First-principles data

transition-state theory on HSE06-D3(BJ)//r2SCAN+rVV10 run on a-Al2O3 slab with 7.2 surface OH per nm², reaction O-H* + Mo(NtBu)2(NMe2)2 → O-Mo(NtBu)2(NMe2)* + HNMe2 (Mo(NtBu)2(NMe2)2 = bis(tert-butylimido)bis(dimethylamido)molybdenum) at a full inhibitor layer of (dimethylamino)trimethylsilane (bound by SiMe3(NMe2) + H* → SiC3H9* + C2H7N; 2.7 per nm²), less one molecule per cell,, in-plane cell area 1.11 nm², pressure of the gas 10 Pa (remark: not checked against measurements; from a constrained structure, not a true saddle; one patch of a glass that a learned potential made; the slab has a lower form; the true top may be higher; with estimated vibrations) finished: log10 of the reaction probability per collision (250 °C) = -7.3
transition-state theory on r2SCAN+rVV10 run on a-Si3N4 with 4.3 NH2/nm² and 4.3 NH/nm², reaction [C6H5S]* + Ru(tmm)(CO)3 → [C6H5S]Ru(tmm)(CO)2* + CO (Ru(tmm)(CO)3 = tricarbonyl(trimethylenemethane)ruthenium) at a full inhibitor layer of benzenethiol (bound by PhSH + NH2* → C6H5S* + NH3; 3.4 per nm²), less one molecule per cell,, in-plane cell area 1.16 nm², pressure of the gas 10 Pa (remark: not checked against measurements; its edge-sharing tetrahedra may be unusually reactive; no saddle was found; one patch of a glass that a learned potential made; the products lie above the transition state; the slab has a lower form; with estimated vibrations) finished: log10 of the reaction probability per collision (250 °C) = -19.6
transition-state theory on rev-vdW-DF2//r2SCAN+rVV10 run on a-TiO2 slab with 4.1 surface OH per nm², reaction OH* + BuPO3H2 → O2P(OH)Bu* + H2O (BuPO3H2 = butylphosphonic acid), in-plane cell area 1.46 nm², pressure of the gas 10 Pa (remark: this method missed its lab check on sticking probabilities; an upper limit; no saddle was found; one patch of a glass that a learned potential made; the path is probably at a poor site; with estimated vibrations) finished: log10 of the reaction probability per collision (250 °C) = 0.0
transition-state theory on r2SCAN+rVV10 run on amorphous MoO3 with 4.1 OH per nm² (a model of molybdenum's native oxide), reaction OH* + aniline → NHPh* + H2O, 1.46 nm² cell, gas at 10 Pa (remark: this method missed its lab check on sticking probabilities; an upper limit; one patch of a glass that a learned potential made; with estimated vibrations) finished: log10 of the reaction probability per collision (250 °C) = -8.4
transition-state theory on rev-vdW-DF2//r2SCAN+rVV10 run on bare W(110), reaction SiH3(NiPr2) → SiH2(NiPr2)* + H* (SiH3(NiPr2) = (diisopropylamino)silane) at a full inhibitor layer of (dimethylamino)trimethylsilane (bound by SiMe3(NMe2) → SiC5H14N* + ½ H2; 2.0 per nm²), 1.48 nm² cell, gas at 10 Pa (remark: not checked against measurements; an unconfirmed saddle; the inhibitors move aside, over an unknown barrier; with estimated vibrations) finished: log10 of the reaction probability per collision (250 °C) = 0.0
transition-state theory on optB88-vdW//r2SCAN+rVV10 run on native copper oxide modeled as Cu2O(100) with 5.6 bridging OH nm⁻², reaction [C4H9S]* + Ru(EtCp)2 → EtCp* + [C4H9S]Ru(EtCp) (Ru(EtCp)2 = bis(ethylcyclopentadienyl)ruthenium) at a full inhibitor layer of butanethiol (bound by BuSH + OH* → C4H9S* + H2O; 5.6 per nm²), in-plane cell area 1.43 nm², pressure of the gas 10 Pa (remark: not checked against measurements; a surface atom is drawn up, over an unknown barrier; an inhibitor lifts off the surface, over an unknown barrier; from a constrained structure, not a true saddle; with estimated vibrations) finished: log10 of the reaction probability per collision (250 °C) = -57.0
transition-state theory on r2SCAN+rVV10 run on bare ruthenium(0001), reaction Ru(dmbd)(CO)3 → Ru(dmbd)(CO)2* + CO* (Ru(dmbd)(CO)3 = tricarbonyl(2,3-dimethylbutadiene)ruthenium) at a full inhibitor layer of aniline (bound by aniline → C6H6N* + ½ H2; 1.9 per nm²), less one molecule per cell,, in-plane cell area 1.57 nm², pressure of the gas 10 Pa (remark: not checked against measurements; an upper limit; with estimated vibrations) finished: log10 of the reaction probability per collision (250 °C) = 0.0
transition-state theory on r2SCAN+rVV10 run on bare Mo(110), reaction HfCpCl3 → Hf(C5H5)Cl2* + Cl* (HfCpCl3 = trichloro(cyclopentadienyl)hafnium), 1.12 nm² cell, gas at 10 Pa (remark: this method missed its lab check on sticking probabilities; an upper limit; no saddle was found) finished: log10 of the reaction probability per collision (250 °C) = 0.0